Calculated properties

MgCd₄Zn₃S₈ (P3m1), +1.6% [0001] uniaxial strain, lateral dimensions fixed / PBEsol / calculated band gap E_g: 1.16 eV
Y3MnAl3Pb2 (P-62m) / PBEsol / total magnetic moment per atom: 0.17 μ_B/atom
MoPd₄ (I4/m) / MACE-MPA-0 (machine-learned potential) / elastic stiffness constant C44: 113.0 GPa / polycrystalline Poisson's ratio ν (Hill average): 0.321 / polycrystalline longitudinal sound velocity: 5.132 km/s / v_t (polycrystal): 2.637 km/s / Debye temperature from elastic constants: 354.3 K
RuCu₂Al₄ (Cmmm) / MACE-MPA-0 (machine-learned potential) / wavenumber of the lowest-lying optical phonon at the Brillouin zone centre (negative if imaginary): 85.70 cm-1
InAl₃As₂P₂ (P3m1), uniaxially strained by -0.5% along [112̄0] / HSE06 / average volume per atom: 22.8 Å3/atom
WMoO₄ (Amm2) / r2SCAN+rVV10 / ρ: 8.319 g/cm³ / average nearest-neighbour interatomic distance: 2.027 Å / a-axis lattice constant: 2.821 Å / unit-cell edge length b: 9.985 Å / lattice constant c: 4.873 Å / mean O-site bond distance (CN = 3): 2.036 Å
TaCu2Al (P63/mmc) / EAM (force field) / wavenumber of the lowest-lying optical phonon at the Brillouin zone centre (negative if imaginary): 70.29 cm-1
BaMoF6 (R-3), +2.25% shear strain between [11-20] and [0001] / r2SCAN / degree of spin polarisation around E_F: 100 % / maximum site-projected spin moment: 1.742 μB
TlRbSn₂O₃ (R3̄m) / MACE-MPA-0 (machine-learned potential) / modulus of rigidity (Hill average): 12.05 GPa / Hill Young's modulus E_H: 29.63 GPa / elastic stiffness constant C11: 64.35 GPa / elastic stiffness constant C12: 13.31 GPa / elastic stiffness constant C13: 1.39 GPa / elastic stiffness constant C33: 24.89 GPa
TaNb₆WC₄ (P3m1) / r2SCAN / average volume per atom: 13.9 Å3/atom
Rb₂ZnHgF₆ (Fm3̄m) / PBEsol / modulus of rigidity (Hill average): 21.62 GPa / Hill Young's modulus E_H: 58.62 GPa / elastic stiffness constant C11: 108.3 GPa / elastic stiffness constant C12: 47.49 GPa / elastic stiffness constant C44: 17.15 GPa / polycrystalline Poisson's ratio ν (Hill average): 0.356
FeCo₄Zn₅ (P4/mmm) / r2SCAN / average volume per atom: 12.2 Å3/atom
Pd₄Zn₅ (I4/mmm) / PET-OMat-S (machine-learned potential) / formation energy: -0.40 eV/atom
MnW₅ (Cmmm), treated as non-magnetic / PBEsol / N(E) within ~0.4 eV of E_F: 0.910 states/eV per atom
V₂Pt₃Zn (P4/mmm), (110) biaxial strain, ε = +1.6% / PET-OMat-S (machine-learned potential) / average volume per atom: 14.6 Å3/atom
UIr₃B₂ (P6/mmm) / PBEsol / N(E) within ~0.2 eV of E_F: 1.153 states/eV per atom / degree of spin polarisation around E_F: 74.86 % / maximum site-projected spin moment: 1.821 μB
Te₃As₄ (R3̄m), uniaxially strained by -3% along [0001] / rev-vdW-DF2 (remark: doubtful: the k-mesh, or the interpolation on it, may be too coarse) / N(E) within ~0.4 eV of E_F: 0.203 states/eV per atom
CBrN (Pmmn), at 1.5 GPa / PBEsol+D3(BJ) / electron band mass: 0.75 mₑ
KAlHf₂O₆ (Amm2) / r2SCAN / ρ: 6.265 g/cm³ / average nearest-neighbour interatomic distance: 2.017 Å / a-axis lattice constant: 7.916 Å / unit-cell edge length b: 5.608 Å / lattice constant c: 6.198 Å / mean Al-site bond distance (CN = 5): 1.934 Å
FeIr₃ (Pm3̄m), uniaxially strained by +0.75% along [110] / PBEsol / average volume per atom: 13.4 Å3/atom
LuAu₂ (Cmmm), at the lattice parameters of UAu₂ / r2SCAN / N(E) within ~0.4 eV of E_F: 0.561 states/eV per atom
CoSb₂O₆ (P3̄1m) / LDA / total magnetic moment per atom: 0.33 μ_B/atom
Nb₂Ag (I4/mmm) / MACE-MPA-0 (machine-learned potential) / elastic stiffness constant C11: 273.5 GPa / elastic stiffness constant C12: 118.2 GPa / elastic stiffness constant C13: 102.0 GPa / elastic stiffness constant C33: 195.9 GPa / elastic stiffness constant C44: 70.12 GPa
Mn₆CoPtNi₄ (Amm2) / r2SCAN / formation energy: -0.36 eV/atom
Hf₈Mo (I4/mmm), at the lattice parameters of Ta₈Mo / PBEsol / N(E) within ~0.2 eV of E_F: 1.226 states/eV per atom / elastic stiffness constant C11: 146.2 GPa / elastic stiffness constant C12: 249.3 GPa / elastic stiffness constant C13: 184.2 GPa / elastic stiffness constant C33: 223.9 GPa / elastic stiffness constant C44: 67.73 GPa
W₅CoRu₅Pt (Imm2) / SevenNet-l3i5 (machine-learned potential) / average volume per atom: 14.8 Å3/atom
Ba₃CaTi₄O₁₀ (I4/mmm) / HISS / N(E) within ~0.4 eV of E_F: 0.129 states/eV per atom / maximum site-projected spin moment: 0.201 μB
Cd3MnS3Se (Amm2) / PBEsol+DMFT / calculated band gap E_g: 1.68 eV
Hg₅ZnS₄TeSe (Pm) / MN12-SX (remark: doubtful: the k-points may have missed a band edge, or a crossing of bands) / calculated E_g (direct): 0.250 eV
PtCu₈ (I4/mmm) / PBEsol / N(E) within ~0.2 eV of E_F: 0.298 states/eV per atom
C14H26PdO6 (P-1) / rVV10 / formation energy: -0.39 eV/atom
GaAl4N5 (Imm2) / PET-OMAD-S (machine-learned potential) / bulk modulus B_0: 192 GPa